Relaxed structures from a DFT study of Ni on Zr's site in ZrO2 (P21/c)

They can include metastable forms and reference structures, such as a clean host or a free molecule. Learned potentials proposed many of the starting structures, and made any amorphous part.

A periodic cell (NiO96Zr47, charge -1, net moment 1 μB), relaxed in HSE06:
144
Lattice="-4.2917 -10.4497 -5.2508 4.2917 -10.4497 5.2508 -11.1685 5.2249 5.2802" pbc="T T T"
Zr -3.401 -10.276 -3.771
O -4.946 -9.111 -2.769
O -4.484 -6.572 -2.496
O -4.518 -11.77 -2.443
O -2.606 -14.767 -1.838
O -2.616 -9.556 -1.846
O -7.767 -9.533 -1.832
O -2.612 -4.344 -1.842
Zr -6.067 -10.673 -1.505
Zr -6.034 -5.433 -1.516
Zr -3.819 -13.284 -1.101
Zr -8.957 -8.053 -1.086
Zr -3.803 -8.076 -1.113
O -2.101 -17.394 -0.793
O -7.268 -12.152 -0.76
O -2.101 -12.167 -0.785
O -12.409 -6.934 -0.767
O -7.252 -6.921 -0.77
O -2.101 -6.942 -0.79
O -0.225 -19.768 -0.208
O -5.376 -14.407 -0.117
O -0.208 -14.416 -0.131
O -10.513 -9.177 -0.111
O -5.372 -9.176 -0.121
O -0.234 -9.178 -0.131
O -10.532 -3.96 -0.111
O -0.22 -3.993 -0.128
O -5.366 -3.945 -0.121
O -10.074 -6.495 0.143
O -4.92 -6.49 0.138
O -4.935 -11.723 0.16
O -3.04 -13.968 0.792
O -8.186 -8.739 0.803
O -3.042 -8.744 0.79
O -13.375 -3.528 0.799
O -8.194 -3.52 0.798
O -3.032 -3.514 0.784
Zr -1.333 -18.096 1.091
Zr -6.498 -12.844 1.123
Zr -1.334 -12.843 1.11
Zr -11.645 -7.622 1.118
Zr -6.485 -7.607 1.115
Zr -1.34 -7.608 1.102
Zr -11.67 -2.395 1.104
Zr -6.481 -2.394 1.105
Zr -1.326 -2.338 1.065
Zr -4.228 -15.46 1.532
Zr 0.906 -15.459 1.524
Zr -9.397 -10.227 1.547
Zr -4.246 -10.226 1.539
Zr 0.884 -10.204 1.518
Zr -9.401 -5.002 1.544
Zr -4.238 -4.982 1.518
Zr 0.91 -4.992 1.518
Zr -4.243 0.222 1.533
O -2.521 -16.589 1.84
O -2.538 -11.354 1.847
O -2.535 -6.122 1.838
O -7.69 -0.896 1.842
O -7.691 -11.35 1.863
O -12.808 -6.122 1.867
O -7.694 -6.134 1.867
O -2.551 -0.895 1.864
O -5.8 -14.337 2.51
O -0.646 -14.333 2.488
O -10.954 -9.103 2.524
O -5.804 -9.105 2.517
O -0.643 -9.103 2.505
O -10.961 -3.877 2.518
O -5.806 -3.88 2.504
O -0.641 -3.874 2.503
O -5.808 1.35 2.507
O -5.357 -17.014 2.758
O -10.509 -11.772 2.776
O -5.363 -11.795 2.778
O -0.206 -11.78 2.75
O -10.492 -6.566 2.784
O -5.363 -6.564 2.781
O -0.205 -6.572 2.755
O -10.516 -1.331 2.772
O -5.362 -1.339 2.76
O -8.615 -14.763 3.416
O -3.465 -14.774 3.418
O 1.704 -9.564 3.387
O -8.622 -9.534 3.443
O -3.471 -9.544 3.422
O -8.625 -4.317 3.424
O -3.469 -4.312 3.412
O -8.633 0.919 3.424
Zr -6.927 -15.905 3.738
Zr -12.07 -10.676 3.749
Zr -1.767 -10.68 3.739
Zr -12.083 -5.45 3.746
Zr -1.761 -5.442 3.725
Zr -6.94 -0.202 3.734
Zr -6.935 -10.688 3.762
Zr -6.926 -5.447 3.75
Zr -12.072 -0.227 3.758
Zr -9.883 -13.346 4.162
Zr -4.676 -13.291 4.165
Zr 0.574 -13.231 4.159
Zr -9.821 -8.052 4.184
Zr -4.679 -8.064 4.172
Zr 0.505 -8.074 4.152
Zr -9.831 -2.83 4.166
Zr -4.676 -2.834 4.159
Zr -9.882 2.452 4.209
O -8.137 -12.171 4.481
O -2.971 -12.16 4.473
O 2.247 -12.158 4.455
O -8.13 -6.908 4.529
O -2.971 -6.925 4.474
O -8.127 -1.702 4.466
O -1.084 -9.18 5.125
O -6.236 -3.959 5.121
O -6.246 -9.178 5.159
O -10.949 -11.752 5.404
O -5.796 -11.725 5.399
O -0.634 -11.713 5.383
O -10.94 -6.494 5.412
O -5.791 -6.506 5.437
O -0.627 -6.499 5.379
O -10.94 -1.284 5.406
O -5.792 -1.263 5.393
O -10.775 3.77 5.598
O -3.898 -8.744 6.042
O 1.237 -8.732 6.039
O -9.067 -3.508 6.043
O -3.909 -3.519 6.047
O -9.013 1.661 6.048
O -9.067 -8.709 6.093
Zr -7.352 -7.599 6.424
Zr -2.199 -7.609 6.358
Zr -7.358 -2.371 6.365
Zr -5.104 -10.218 6.808
Zr -5.131 -4.989 6.811
O -8.549 -11.346 7.103
O -8.551 -6.072 7.138
O -3.421 -6.147 7.116
O -8.559 -0.91 7.123
O -6.661 -3.822 7.717
O -6.663 -9.067 7.785
O -6.336 -6.459 8.108
Ni -7.882 -5.324 8.694

A periodic cell (NiO96Zr47, charge -2, net moment 2 μB), relaxed in HSE06:
144
Lattice="-4.2917 -10.4497 -5.2508 4.2917 -10.4497 5.2508 -11.1685 5.2249 5.2802" pbc="T T T"
Zr -3.401 -10.254 -3.752
O -4.959 -9.116 -2.723
O -4.515 -11.774 -2.455
O -4.488 -6.581 -2.501
O -2.614 -14.769 -1.837
O -7.78 -9.55 -1.815
O -2.614 -9.554 -1.838
O -2.618 -4.347 -1.837
Zr -6.069 -10.674 -1.504
Zr -6.039 -5.436 -1.526
Zr -3.824 -13.284 -1.104
Zr -8.964 -8.055 -1.084
Zr -3.811 -8.073 -1.103
O -2.103 -17.386 -0.783
O -7.272 -12.165 -0.769
O -2.115 -12.16 -0.787
O -12.391 -6.948 -0.777
O -7.249 -6.936 -0.781
O -2.103 -6.95 -0.794
O -0.206 -19.638 -0.074
O -5.384 -14.398 -0.124
O -0.231 -14.409 -0.133
O -10.519 -9.186 -0.111
O -5.385 -9.179 -0.107
O -0.226 -9.181 -0.131
O -10.52 -3.963 -0.111
O -0.223 -3.979 -0.131
O -5.369 -3.945 -0.118
O -10.07 -6.497 0.145
O -4.921 -6.489 0.127
O -4.942 -11.721 0.152
O -3.05 -13.962 0.792
O -8.198 -8.731 0.813
O -3.059 -8.739 0.797
O -13.324 -3.548 0.806
O -8.197 -3.508 0.809
O -3.036 -3.506 0.793
Zr -1.319 -18.106 1.089
Zr -6.509 -12.854 1.117
Zr -1.336 -12.841 1.104
Zr -11.652 -7.621 1.116
Zr -6.487 -7.61 1.11
Zr -1.34 -7.617 1.102
Zr -11.657 -2.397 1.113
Zr -6.481 -2.388 1.106
Zr -1.317 -2.335 1.058
Zr -4.229 -15.46 1.533
Zr 0.907 -15.455 1.519
Zr -9.403 -10.232 1.548
Zr -4.254 -10.231 1.542
Zr 0.922 -10.221 1.538
Zr -9.399 -5.004 1.544
Zr -4.239 -4.984 1.517
Zr 0.911 -4.988 1.513
Zr -4.243 0.229 1.533
O -2.523 -16.569 1.84
O -2.55 -11.359 1.844
O -7.683 -6.116 1.842
O -2.536 -6.117 1.832
O -7.689 -0.891 1.84
O -7.69 -11.348 1.853
O -12.812 -6.125 1.869
O -2.545 -0.887 1.858
O -5.798 -14.334 2.512
O -0.65 -14.335 2.489
O -10.957 -9.103 2.523
O -5.816 -9.105 2.516
O -0.715 -9.106 2.49
O -10.955 -3.882 2.522
O -5.809 -3.881 2.511
O -0.645 -3.873 2.498
O -5.812 1.351 2.51
O -0.215 -11.788 2.747
O -0.209 -6.568 2.749
O -5.348 -17.017 2.766
O -10.512 -11.781 2.781
O -5.367 -11.797 2.775
O -10.492 -6.566 2.778
O -5.356 -6.569 2.755
O -10.51 -1.343 2.773
O -5.367 -1.343 2.765
O -8.62 -14.778 3.433
O -3.469 -14.775 3.43
O -8.636 -9.56 3.439
O -3.491 -9.561 3.43
O 1.602 -9.522 3.391
O -8.629 -4.332 3.436
O -3.479 -4.323 3.419
O -8.641 0.913 3.424
Zr -6.925 -15.902 3.738
Zr -1.764 -10.667 3.729
Zr -6.921 -5.456 3.743
Zr -1.766 -5.443 3.725
Zr -6.944 -0.21 3.736
Zr -12.077 -10.681 3.756
Zr -6.937 -10.689 3.759
Zr -12.076 -5.452 3.75
Zr -12.069 -0.225 3.753
Zr 0.487 -8.077 4.14
Zr -9.878 -13.343 4.185
Zr -4.672 -13.286 4.167
Zr 0.566 -13.235 4.16
Zr -9.825 -8.06 4.178
Zr -4.686 -8.062 4.166
Zr -9.828 -2.836 4.174
Zr -4.684 -2.842 4.174
Zr -9.881 2.455 4.172
O -8.131 -12.175 4.483
O -2.966 -12.162 4.472
O 2.235 -12.164 4.458
O -8.106 -6.96 4.459
O -2.968 -6.941 4.458
O -8.121 -1.709 4.471
O -6.237 -9.194 5.147
O -1.097 -9.178 5.132
O -6.25 -3.964 5.139
O -10.939 -11.722 5.403
O -5.79 -11.728 5.398
O -0.632 -11.708 5.384
O -10.954 -6.505 5.396
O -5.789 -6.497 5.378
O -0.651 -6.474 5.388
O -10.94 -1.278 5.403
O -5.793 -1.273 5.4
O -10.79 3.821 5.553
O -9.068 -8.743 6.066
O -3.911 -8.729 6.05
O 1.224 -8.717 6.062
O -9.065 -3.497 6.053
O -3.919 -3.518 6.056
O -9.022 1.672 6.055
Zr -7.36 -7.587 6.407
Zr -2.202 -7.605 6.358
Zr -7.351 -2.392 6.386
Zr -5.113 -10.215 6.803
Zr -5.153 -5.025 6.83
O -8.576 -6.129 7.036
O -8.553 -11.36 7.109
O -3.386 -6.115 7.096
O -8.556 -0.908 7.121
O -6.695 -9.114 7.777
O -6.662 -3.843 7.76
O -6.172 -6.58 7.989
Ni -7.899 -5.357 8.799

A periodic cell (NiO96Zr47, charge -2, net moment 2 μB), relaxed in HSE06:
144
Lattice="-4.2917 -10.4497 -5.2508 4.2917 -10.4497 5.2508 -11.1685 5.2249 5.2802" pbc="T T T"
Zr -3.4 -10.253 -3.746
O -4.958 -9.114 -2.717
O -4.487 -6.58 -2.495
O -4.514 -11.772 -2.449
O -2.613 -14.767 -1.831
O -2.613 -9.553 -1.832
O -7.779 -9.549 -1.809
O -2.617 -4.346 -1.831
Zr -6.068 -10.673 -1.498
Zr -6.038 -5.435 -1.52
Zr -3.823 -13.283 -1.098
Zr -8.963 -8.054 -1.078
Zr -3.809 -8.072 -1.097
O -2.102 -17.384 -0.777
O -7.271 -12.164 -0.763
O -2.114 -12.159 -0.781
O -12.39 -6.946 -0.771
O -7.248 -6.934 -0.775
O -2.102 -6.948 -0.788
O -0.206 -19.637 -0.068
O -5.383 -14.396 -0.118
O -0.23 -14.408 -0.127
O -10.518 -9.184 -0.105
O -5.384 -9.178 -0.101
O -0.224 -9.18 -0.125
O -10.519 -3.962 -0.105
O -0.222 -3.978 -0.125
O -5.368 -3.943 -0.112
O -4.92 -6.488 0.133
O -4.941 -11.719 0.158
O -10.069 -6.496 0.151
O -3.049 -13.961 0.798
O -8.197 -8.73 0.819
O -3.058 -8.738 0.803
O -13.323 -3.547 0.812
O -8.196 -3.507 0.815
O -3.034 -3.505 0.799
Zr -1.318 -18.105 1.095
Zr -6.508 -12.853 1.124
Zr -1.335 -12.84 1.11
Zr -11.651 -7.62 1.123
Zr -6.485 -7.609 1.116
Zr -1.339 -7.616 1.108
Zr -11.656 -2.395 1.119
Zr -6.48 -2.387 1.112
Zr -1.317 -2.334 1.063
Zr -4.228 -15.458 1.539
Zr 0.908 -15.454 1.525
Zr -4.253 -10.23 1.548
Zr 0.923 -10.22 1.545
Zr -9.398 -5.003 1.55
Zr -4.238 -4.983 1.523
Zr 0.913 -4.987 1.519
Zr -4.242 0.231 1.539
Zr -9.401 -10.231 1.554
O -2.522 -16.568 1.847
O -7.682 -6.115 1.848
O -2.535 -6.116 1.838
O -7.688 -0.89 1.847
O -2.549 -11.358 1.85
O -7.689 -11.347 1.859
O -12.811 -6.123 1.875
O -2.544 -0.886 1.864
O -5.797 -14.333 2.518
O -0.648 -14.334 2.495
O -10.956 -9.102 2.529
O -5.815 -9.104 2.522
O -0.714 -9.105 2.496
O -10.954 -3.881 2.528
O -5.808 -3.88 2.517
O -0.644 -3.871 2.504
O -5.811 1.352 2.516
O -5.347 -17.016 2.772
O -10.511 -11.78 2.788
O -5.366 -11.796 2.781
O -0.214 -11.787 2.754
O -10.491 -6.565 2.784
O -5.355 -6.568 2.761
O -0.208 -6.567 2.755
O -10.509 -1.341 2.779
O -5.366 -1.342 2.771
O -8.619 -14.777 3.439
O -3.468 -14.774 3.436
O -8.634 -9.559 3.445
O -3.49 -9.56 3.436
O 1.603 -9.52 3.397
O -8.628 -4.33 3.442
O -3.478 -4.322 3.425
O -8.64 0.914 3.43
Zr -6.923 -15.901 3.744
Zr -1.763 -10.666 3.735
Zr -6.92 -5.455 3.749
Zr -1.765 -5.442 3.731
Zr -6.943 -0.209 3.742
Zr -12.076 -10.68 3.762
Zr -6.936 -10.688 3.765
Zr -12.075 -5.451 3.757
Zr -12.068 -0.224 3.759
Zr 0.487 -8.076 4.146
Zr -9.877 -13.341 4.191
Zr -4.671 -13.284 4.173
Zr 0.567 -13.234 4.166
Zr -9.824 -8.058 4.184
Zr -4.685 -8.061 4.172
Zr -9.827 -2.834 4.18
Zr -4.683 -2.841 4.18
Zr -9.88 2.456 4.178
O -8.13 -12.173 4.489
O -2.965 -12.161 4.479
O 2.236 -12.163 4.465
O -8.105 -6.959 4.466
O -2.966 -6.94 4.464
O -8.12 -1.708 4.477
O -1.096 -9.177 5.138
O -6.249 -3.962 5.145
O -6.236 -9.192 5.153
O -10.938 -11.721 5.409
O -5.789 -11.727 5.404
O -0.632 -11.707 5.39
O -10.953 -6.503 5.402
O -5.788 -6.496 5.384
O -0.65 -6.473 5.394
O -10.939 -1.277 5.409
O -5.791 -1.271 5.406
O -10.788 3.823 5.559
O -9.067 -8.742 6.072
O -3.91 -8.728 6.056
O 1.225 -8.716 6.068
O -9.063 -3.496 6.059
O -3.918 -3.517 6.063
O -9.02 1.673 6.061
Zr -7.359 -7.586 6.413
Zr -2.201 -7.604 6.364
Zr -7.35 -2.39 6.392
Zr -5.112 -10.213 6.809
Zr -5.152 -5.024 6.836
O -8.575 -6.128 7.043
O -8.552 -11.359 7.116
O -3.385 -6.114 7.102
O -8.555 -0.907 7.127
O -6.694 -9.113 7.783
O -6.661 -3.842 7.766
O -6.17 -6.579 7.995
Ni -7.898 -5.354 8.806
